Calculated properties

* Sn5O(PO4)6 in R-3: DFT (r2SCAN) frequency of the strongest IR mode 947 cm^-1, IR intensity of the most intense mode 6168 km/mol, sum of infrared (IR) band intensities 27243 km/mol, highest polar LO phonon frequency 1245 cm^-1
* HfZr2Se6 in P-3m1: r2SCAN+rVV10 and r2SCAN frequency of the strongest IR mode 117 cm^-1, IR intensity of the most intense mode 3051 km/mol, sum of infrared (IR) band intensities 4677 km/mol, highest polar LO phonon frequency 266 cm^-1
* PbFCl-type PrOCl in P4/nmm: DFT (r2SCAN) frequency of the strongest IR mode 344 cm^-1, IR intensity of the most intense mode 1181 km/mol, sum of infrared (IR) band intensities 1767 km/mol, highest polar LO phonon frequency 545 cm^-1
* Hg2BeTe3 in Cmc2_1: r2SCAN+rVV10 and r2SCAN frequency of the strongest IR mode 426 cm^-1, IR intensity of the most intense mode 302 km/mol, sum of infrared (IR) band intensities 1292 km/mol, highest polar LO phonon frequency 450 cm^-1
* CmCl3 in P6_3/m: r2SCAN and HSE06 frequency of the strongest IR mode 139 cm^-1, IR intensity of the most intense mode 362 km/mol, sum of infrared (IR) band intensities 676 km/mol, highest polar LO phonon frequency 231 cm^-1
* Sr2MnWO6 in P2_1/c: r2SCAN+U and HSE06 frequency of the strongest IR mode 577 cm^-1, IR intensity of the most intense mode 1301 km/mol, sum of infrared (IR) band intensities 10534 km/mol, highest polar LO phonon frequency 741 cm^-1
* V(BF4)F in C2/c: r2SCAN+U and HSE06 frequency of the strongest IR mode 1045 cm^-1, IR intensity of the most intense mode 752 km/mol, sum of infrared (IR) band intensities 2813 km/mol, highest polar LO phonon frequency 1153 cm^-1
* Bi3W2SbO12 in P1: DFT (r2SCAN) frequency of the strongest IR mode 698 cm^-1, IR intensity of the most intense mode 3168 km/mol, sum of infrared (IR) band intensities 25820 km/mol, highest polar LO phonon frequency 992 cm^-1